{"formula": "MnRbFrF6", "sg": "F-43m", "xc": "DFT-HSE06", "volume [Å³/atom]": 20.4}
{"formula": "ZrAgYS4", "sg": "Imma", "case": "As_S center (next to 1 Ag, 2 Y and 1 Zr), sublattice concentration 1/16", "xc": "DFT-r2SCAN", "substitution energy [eV]": 3.02}
{"formula": "PrBa2SbO6", "sg": "R-3", "case": "V_Pr^{0} center, vs. pure elements, 40 atoms/cell", "xc": "DFT-PBEsol", "remark": "doubtful", "formation energy [eV]": 5.40}
{"formula": "cinnabar HgTe", "case": "Sc substituting for Hg, 1 in 12", "xc": "DFT (LDA)", "remark": "doubtful: it includes the strain energy of another functional's geometry", "substitution energy [eV]": -2.06}
{"formula": "InRuLa3", "sg": "R3c", "xc": "DFT (LDA)", "density of states within about 0.4 eV of the Fermi level [states/eV per atom]": 0.863}
{"formula": "VTiO3", "sg": "R32", "case": "Vac_O^{0} center (site 2 of 2), cell size N_atoms = 40", "xc": "DFT-r2SCAN", "mean outward shift of the defect site's first shell of neighbours [Å]": -0.022, "largest shift of a host atom [Å]": 0.087}
{"formula": "PtK2Te2", "sg": "Immm", "xc": "DFT-r2SCAN", "volume [Å³/atom]": 32.7}
{"formula": "Ca8As5P", "sg": "I-4", "case": "As_i^{0} center, vs. pure elements, 28 atoms/cell", "xc": "DFT-PBEsol", "formation energy [eV]": 0.28}